First-principles data

reduced-density amorphous InGaZnO₄ (ρ = 4.75 g cm⁻³), Ga atom (bonded to 4 O at 1.81 to 1.89 Å) (the 2nd highest in coupling of 4 such), no defects, quench #8 by r²SCAN with semicore states (remark: such values missed their lab check; a learned potential made the glass) => nuclear quadrupole coupling constant C_Q of ⁷¹Ga 14.9 MHz
amorphous indium gallium zinc oxide with an atomic ratio of In:Ga:Zn = 1:3:2, Ga atom (bonded to 4 O; 3.37 Å from the defect) at an O vacancy (charge +2; the missing O was bonded to 1 In, 1 Ga and 2 Zn; nearest metals In at 2.4 Å, Zn at 2.5 Å, Zn at 2.8 Å, Ga at 3.0 Å and Ga at 3.3 Å) by HSE06 on r²SCAN geometries (remark: such values missed their lab check; a learned potential made the glass) => nuclear quadrupole coupling constant C_Q of ⁷¹Ga 15.3 MHz
amorphous indium gallium zinc oxide with an atomic ratio of In:Ga:Zn = 2:1:1, Ga atom (bonded to 4 O at 1.80 to 1.86 Å), no defects, quench #1 by r²SCAN with semicore states (remark: such values missed their lab check; a learned potential made the glass; the sign means little, as η is near 1) => nuclear quadrupole coupling constant C_Q of ⁷¹Ga 16.2 MHz
amorphous indium gallium zinc oxide with an atomic ratio of In:Ga:Zn = 5:1:6, Ga atom (neighbours O at 1.81, 1.82 and 1.84 Å; H at 1.65 Å; nearest metal In at 3.10 Å; 1.65 Å from the defect) at an O vacancy holding one H (charge +1; as H on metal; the missing O was bonded to 1 In, 1 Ga and 1 Zn; nearest metals Ga at 1.8 Å, In at 2.0 Å, Zn at 2.8 Å, In at 3.4 Å and Zn at 3.7 Å) by r2SCAN meta-GGA (remark: such values missed their lab check; a learned potential made the glass) => nuclear quadrupole coupling constant C_Q of ⁷¹Ga 13.9 MHz, quadrupolar asymmetry parameter η_Q 0.78